Nb₃Ta₈ [C2/m, No. 12]; DFT (r2SCAN); shortest interatomic distance d_min: 2.823 Å
sanguite (potassium copper trichloride); DFT (PBEsol) (remark: not the ground state); shortest interatomic distance d_min: 2.240 Å
Al2O3 [C2/c]; hybrid DFT (HSE06); shortest interatomic distance d_min: 1.762 Å
BaPbHgO2Br2 [Cm]; hybrid DFT (HSE06); shortest interatomic distance d_min: 2.009 Å
KAuBr3 [C2/m]; DFT (r2SCAN); shortest interatomic distance d_min: 2.430 Å
ZnPt₂Si₂ [C2/m, No. 12]; DFT (PBEsol); shortest interatomic distance d_min: 2.376 Å
arsenopyrite-type FeAsTe; hybrid DFT (HSE06); shortest interatomic distance d_min: 2.307 Å
CsInBr2 [C2/c]; DFT (PBEsol); shortest interatomic distance d_min: 2.962 Å
AlSr₂GeP [P2₁/m, No. 11]; hybrid DFT (HSE06); shortest interatomic distance d_min: 2.278 Å
In₅N₂P₃ [Cm, No. 8]; DFT (r2SCAN); shortest interatomic distance d_min: 2.178 Å
HgAg₂SiS₃Te [Cm, No. 8]; hybrid DFT (HSE06); shortest interatomic distance d_min: 2.130 Å
Zn₄Ag [C2/m, No. 12]; DFT (r2SCAN); shortest interatomic distance d_min: 2.682 Å
double perovskite OsFeCa₂O₆ [P2₁/c, No. 14]; DFT (r2SCAN); shortest interatomic distance d_min: 1.964 Å
Au₅Pd₇ [C2/m, No. 12]; DFT (r2SCAN); shortest interatomic distance d_min: 2.793 Å
Sc₄BBr₃Cl₂ [C2/m, No. 12]; DFT (r2SCAN); shortest interatomic distance d_min: 2.289 Å
Sr₅S₄Se [C2/m, No. 12]; hybrid DFT (HSE06); shortest interatomic distance d_min: 3.002 Å